{"compound": "amorphous SiO2 with 4.1 OH per 100 Å² of surface", "system": "reaction O-H* + AlMe2(OiPr) → O-AlMe(OiPr)* + CH4 (AlMe2(OiPr) = isopropoxodimethylaluminium) at a full inhibitor layer of (dimethylamino)trimethylsilane (bound by SiMe3(NMe2) + H* → SiC3H9* + C2H7N; 2.8 per nm²), 1.45 nm² periodic slab, gas held at 10 Pa", "method": "transition-state theory on rev-vdW-DF2//r2SCAN+rVV10", "remark": "not checked against measurements; one patch of a glass that a learned potential made; the slab has a lower form; with estimated vibrations", "log10 of the rate constant of the reaction from the adsorbed state in s⁻¹ (250 °C)": 0.5}